Calculated properties

CaAuGa6 (#123) (10 GPa) was studied in vdW-DF, where its density of electronic states g(E) within roughly 0.2 eV on either side of the Fermi level equals 0.214 states/eV per atom.
Within r²SCAN+SOC, V7Cu (Im-3m) is found to have a density of electronic states g(E) within roughly 0.2 eV on either side of the Fermi level of 1.300 states/eV per atom.
Within PBEsol, D019 MoCo3 (-3% strain along [1-100], no Poisson relaxation) is found to have a density of electronic states g(E) within roughly 0.2 eV on either side of the Fermi level of 0.879 states/eV per atom, a spin polarisation near the Fermi level of 2.99 %, a maximum site-projected spin moment of 0.269 μ_B, a strain energy per atom of 17.06 meV per atom and a stress along the uniaxial loading direction (positive for tension) of -16.80 GPa.
B19 MoRh (Pmma) (+1.2% uniaxial strain along [100]) was studied in v2-sregTM, where its density of electronic states g(E) within roughly 0.2 eV on either side of the Fermi level equals 0.798 states/eV per atom and its mean Fermi velocity ⟨vF⟩ equals 5.115 10⁵ m/s.
BaMoSe3 (P63/mmc) was studied in r²SCAN+SOC, where its density of electronic states g(E) within roughly 0.2 eV on either side of the Fermi level equals 0.404 states/eV per atom, its maximum site-projected spin moment equals 1.401 μ_B and its max. abs. orbital moment on a single atom equals 0.045 μ_B.
Within PBEsol, CoCuP (#216) is found to have a density of electronic states g(E) within roughly 0.2 eV on either side of the Fermi level of 0.790 states/eV per atom, a mean Fermi velocity ⟨vF⟩ of 4.560 10⁵ m/s, an arithmetic mean of the Voigt and Reuss shear moduli of 60.99 GPa, a polycrystalline Young's modulus (Hill) of 165.1 GPa, an elastic modulus C11 of 253.2 GPa and an elastic modulus C12 of 155.7 GPa.
Sc3Pd2Al4 (#174) (constrained to the Sc3Pd2In4 lattice) was studied in PBEsol, where its density of electronic states g(E) within roughly 0.2 eV on either side of the Fermi level equals 0.426 states/eV per atom, its arithmetic mean of the Voigt and Reuss shear moduli equals 42.99 GPa, its polycrystalline Young's modulus (Hill) equals 102.9 GPa, its elastic modulus C11 equals 108.8 GPa, its elastic modulus C12 equals 22.83 GPa and its elastic modulus C13 equals 40.65 GPa.
VMoNi8 (#83) (+1.6% [100] uniaxial strain) was studied in HSE06, where its density of electronic states g(E) within roughly 0.2 eV on either side of the Fermi level equals 0.555 states/eV per atom, its strain energy per atom equals 1.295 meV per atom and its stress along the uniaxial loading direction (positive for tension) equals 2.753 GPa.
Within r2SCAN, Ru5RhPt2 (#156) (+2.25% strain along [11-20], no Poisson relaxation) is found to have a density of electronic states g(E) within roughly 0.2 eV on either side of the Fermi level of 1.026 states/eV per atom, a strain energy per atom of 10.51 meV per atom and a stress along the uniaxial loading direction (positive for tension) of 10.55 GPa.
IrB2 (iridium diboride) (#59) was studied in PBEsol+SOC, where its density of electronic states g(E) within roughly 0.2 eV on either side of the Fermi level equals 0.280 states/eV per atom.
Within HSE06, Fe6InGe (#123) (remark: doubtful: it relaxed to a cell whose proportions differ from the given one's by over 8%) is found to have a density of electronic states g(E) within roughly 0.2 eV on either side of the Fermi level of 0.347 states/eV per atom, a spin polarisation near the Fermi level of -24.60 % and a maximum site-projected spin moment of 3.075 μ_B.
Ta2Ru3 (#12) was studied in r2SCAN, where its density of electronic states g(E) within roughly 0.2 eV on either side of the Fermi level equals 0.917 states/eV per atom.